## tetragonal In1 P2 Pd7 Sb2 (I4/mmm)
r2SCAN meta-GGA results
N_4d(E_F) of Pd in states/(eV·Pd atom): 0.17
N_5s(E_F) of In in states/(eV·In atom): 0.11
N_5p(E_F) of In in states/(eV·In atom): 0.19
N_5s(E_F) of Sb in states/(eV·Sb atom): 0.072
N_5p(E_F) of Sb in states/(eV·Sb atom): 0.50
N_3p(E_F) of P in states/(eV·P atom): 0.39

## hexagonal Ag1 La1 Mg4 (P-62m)
r2SCAN meta-GGA results
N_5d(E_F) of La in states/(eV·La atom): 1.82
N_4f(E_F) of La in states/(eV·La atom): 0.11
N_4d(E_F) of Ag in states/(eV·Ag atom): 0.039

## Y2OsB6 (Pbam)
r2SCAN meta-GGA results
N_4d(E_F) of Y in states/(eV·Y atom): 0.16
N_5d(E_F) of Os in states/(eV·Os atom): 0.096
N_2p(E_F) of B in states/(eV·B atom): 0.029

## orthorhombic Ge1 In1 La1 (Cmcm)
r2SCAN meta-GGA results
N_5d(E_F) of La in states/(eV·La atom): 0.35
N_4f(E_F) of La in states/(eV·La atom): 0.088
N_5s(E_F) of In in states/(eV·In atom): 0.059
N_5p(E_F) of In in states/(eV·In atom): 0.11
N_4s(E_F) of Ge in states/(eV·Ge atom): 0.020
N_4p(E_F) of Ge in states/(eV·Ge atom): 0.40

## tetragonal In1 O1 Sc2 Zr1 (P4/mmm)
r2SCAN meta-GGA results
N_3d(E_F) of Sc in states/(eV·Sc atom): 0.79
N_4d(E_F) of Zr in states/(eV·Zr atom): 1.28
N_5s(E_F) of In in states/(eV·In atom): 0.002
N_5p(E_F) of In in states/(eV·In atom): 0.079
N_2p(E_F) of O in states/(eV·O atom): 0.078

## rhombohedral Ag5 Au12 Ba2 (R-3m)
r2SCAN meta-GGA results
N_5d(E_F) of Ba in states/(eV·Ba atom): 0.31
N_4d(E_F) of Ag in states/(eV·Ag atom): 0.033
N_5d(E_F) of Au in states/(eV·Au atom): 0.061

## monoclinic C1 Mo1 Si2 V1 Y2 (Cm)
r2SCAN meta-GGA results
N_4d(E_F) of Y in states/(eV·Y atom): 0.51
N_3d(E_F) of V in states/(eV·V atom): 0.83
N_4d(E_F) of Mo in states/(eV·Mo atom): 0.55
N_3p(E_F) of Si in states/(eV·Si atom): 0.093
N_2p(E_F) of C in states/(eV·C atom): 0.075

## LiPdPb (P63/mmc)
r2SCAN meta-GGA results
N_4d(E_F) of Pd in states/(eV·Pd atom): 0.22
N_6s(E_F) of Pb in states/(eV·Pb atom): 0.077
N_6p(E_F) of Pb in states/(eV·Pb atom): 0.55

## monoclinic Cu2 Pd2 Ti1 (C2/m)
r2SCAN meta-GGA results
N_3d(E_F) of Ti in states/(eV·Ti atom): 1.08
N_4d(E_F) of Pd in states/(eV·Pd atom): 0.19
N_3d(E_F) of Cu in states/(eV·Cu atom): 0.090

## MoFeGa (P-62m)
r2SCAN meta-GGA results
N_4d(E_F) of Mo in states/(eV·Mo atom): 0.59
N_3d(E_F) of Fe in states/(eV·Fe atom): 0.54
N_4s(E_F) of Ga in states/(eV·Ga atom): 0.011
N_4p(E_F) of Ga in states/(eV·Ga atom): 0.13

## LaFe2SiB (I4mm)
r2SCAN meta-GGA results
N_5d(E_F) of La in states/(eV·La atom): 0.88
N_4f(E_F) of La in states/(eV·La atom): 0.076
N_3d(E_F) of Fe in states/(eV·Fe atom): 0.62
N_3p(E_F) of Si in states/(eV·Si atom): 0.20
N_2p(E_F) of B in states/(eV·B atom): 0.11

## hexagonal In1 Se2 Ta1 (P-6m2)
r2SCAN meta-GGA results
N_5s(E_F) of In in states/(eV·In atom): 0.11
N_5p(E_F) of In in states/(eV·In atom): 0.58
N_5d(E_F) of Ta in states/(eV·Ta atom): 0.89
N_4p(E_F) of Se in states/(eV·Se atom): 0.14

## La4ZnIn2 (R-3m)
r2SCAN meta-GGA results
N_5d(E_F) of La in states/(eV·La atom): 0.88
N_4f(E_F) of La in states/(eV·La atom): 0.064
N_3d(E_F) of Zn in states/(eV·Zn atom): 0.004
N_5s(E_F) of In in states/(eV·In atom): 0.016
N_5p(E_F) of In in states/(eV·In atom): 0.51

## trigonal Ba3 Nb2 O9 Sc1 (P-3m1)
r2SCAN meta-GGA results
N_5d(E_F) of Ba in states/(eV·Ba atom): 0.058
N_3d(E_F) of Sc in states/(eV·Sc atom): 0.39
N_4d(E_F) of Nb in states/(eV·Nb atom): 1.25
N_2p(E_F) of O in states/(eV·O atom): 0.043

## monoclinic Au1 Pd3 Sr3 (C2/m)
r2SCAN meta-GGA results
N_4d(E_F) of Sr in states/(eV·Sr atom): 0.27
N_4d(E_F) of Pd in states/(eV·Pd atom): 0.14
N_5d(E_F) of Au in states/(eV·Au atom): 0.074

## tetragonal Cu4 Ni1 Pt4 (I4/mmm)
r2SCAN meta-GGA results
N_3d(E_F) of Ni in states/(eV·Ni atom): 1.29
N_5d(E_F) of Pt in states/(eV·Pt atom): 0.83
N_3d(E_F) of Cu in states/(eV·Cu atom): 0.20

## Ba3Th2PuN6 (C2/m)
r2SCAN meta-GGA results
N_5d(E_F) of Ba in states/(eV·Ba atom): 0.007
N_6d(E_F) of Th in states/(eV·Th atom): 0.003
N_5f(E_F) of Th in states/(eV·Th atom): 0.003
N_6d(E_F) of Pu in states/(eV·Pu atom): 0.002
N_5f(E_F) of Pu in states/(eV·Pu atom): 0.074
N_2p(E_F) of N in states/(eV·N atom): 0.010

## cubic Ir1 Rh6 Ti1 (Fm-3m)
r2SCAN meta-GGA results
N_3d(E_F) of Ti in states/(eV·Ti atom): 0.36
N_4d(E_F) of Rh in states/(eV·Rh atom): 0.70
N_5d(E_F) of Ir in states/(eV·Ir atom): 0.80

## orthorhombic Ir1 Mg1 Sb1 (Pnma)
r2SCAN meta-GGA results
N_5d(E_F) of Ir in states/(eV·Ir atom): 0.49
N_5s(E_F) of Sb in states/(eV·Sb atom): 0.052
N_5p(E_F) of Sb in states/(eV·Sb atom): 0.39

## cubic Ga1 Rh1 Ru1 Sc1 (F-43m)
r2SCAN meta-GGA results
N_3d(E_F) of Sc in states/(eV·Sc atom): 0.44
N_4d(E_F) of Ru in states/(eV·Ru atom): 0.92
N_4d(E_F) of Rh in states/(eV·Rh atom): 0.38
N_4s(E_F) of Ga in states/(eV·Ga atom): 0.12
N_4p(E_F) of Ga in states/(eV·Ga atom): 0.41

## monoclinic Ge4 La3 Mg2 (C2/m)
r2SCAN meta-GGA results
N_5d(E_F) of La in states/(eV·La atom): 0.55
N_4f(E_F) of La in states/(eV·La atom): 0.043
N_4s(E_F) of Ge in states/(eV·Ge atom): 0.014
N_4p(E_F) of Ge in states/(eV·Ge atom): 0.12

## hexagonal Co3 Ga2 La1 (P6/mmm)
r2SCAN meta-GGA results
N_5d(E_F) of La in states/(eV·La atom): 0.31
N_4f(E_F) of La in states/(eV·La atom): 0.055
N_3d(E_F) of Co in states/(eV·Co atom): 0.67
N_4s(E_F) of Ga in states/(eV·Ga atom): 0.032
N_4p(E_F) of Ga in states/(eV·Ga atom): 0.22

## tetragonal Nb1 W7 (P4/mmm)
r2SCAN meta-GGA results
N_4d(E_F) of Nb in states/(eV·Nb atom): 0.28
N_5d(E_F) of W in states/(eV·W atom): 0.26

## Sr2Pd3AlSn4 (P-4m2)
r2SCAN meta-GGA results
N_4d(E_F) of Sr in states/(eV·Sr atom): 0.35
N_4d(E_F) of Pd in states/(eV·Pd atom): 0.24
N_3p(E_F) of Al in states/(eV·Al atom): 0.17
N_5s(E_F) of Sn in states/(eV·Sn atom): 0.054
N_5p(E_F) of Sn in states/(eV·Sn atom): 0.47

## hexagonal Au1 Bi1 (P63/mmc)
r²SCAN+rVV10 results
N_5d(E_F) of Au in states/(eV·Au atom): 0.098
N_6s(E_F) of Bi in states/(eV·Bi atom): 0.028
N_6p(E_F) of Bi in states/(eV·Bi atom): 0.58

## Pt4Ga3Al (R3)
r2SCAN meta-GGA results
N_5d(E_F) of Pt in states/(eV·Pt atom): 0.16
N_4s(E_F) of Ga in states/(eV·Ga atom): 0.038
N_4p(E_F) of Ga in states/(eV·Ga atom): 0.17
N_3p(E_F) of Al in states/(eV·Al atom): 0.16

## tetragonal Ba1 Bi2 Cd1 (I4/mmm)
r²SCAN+rVV10 results
N_5d(E_F) of Ba in states/(eV·Ba atom): 0.21
N_4d(E_F) of Cd in states/(eV·Cd atom): 0.002
N_6s(E_F) of Bi in states/(eV·Bi atom): 0.004
N_6p(E_F) of Bi in states/(eV·Bi atom): 0.19

## LaMg5In7 (Imm2)
r2SCAN meta-GGA results
N_5d(E_F) of La in states/(eV·La atom): 0.61
N_4f(E_F) of La in states/(eV·La atom): 0.19
N_5s(E_F) of In in states/(eV·In atom): 0.11
N_5p(E_F) of In in states/(eV·In atom): 0.35

## Ni3Cu (P4/mmm)
r2SCAN meta-GGA results
N_3d(E_F) of Ni in states/(eV·Ni atom): 0.86
N_3d(E_F) of Cu in states/(eV·Cu atom): 0.17

## tetragonal Ag1 Au3 Y2 (P4mm)
r2SCAN meta-GGA results
N_4d(E_F) of Y in states/(eV·Y atom): 0.57
N_4d(E_F) of Ag in states/(eV·Ag atom): 0.020
N_5d(E_F) of Au in states/(eV·Au atom): 0.034

## monoclinic Ca4 Pd4 Sn3 (C2/c)
r2SCAN meta-GGA results
N_3d(E_F) of Ca in states/(eV·Ca atom): 0.25
N_4d(E_F) of Pd in states/(eV·Pd atom): 0.19
N_5s(E_F) of Sn in states/(eV·Sn atom): 0.028
N_5p(E_F) of Sn in states/(eV·Sn atom): 0.56

## cubic Co2 Mg1 Nb1 (Fm-3m)
r2SCAN meta-GGA results
N_4d(E_F) of Nb in states/(eV·Nb atom): 0.47
N_3d(E_F) of Co in states/(eV·Co atom): 0.27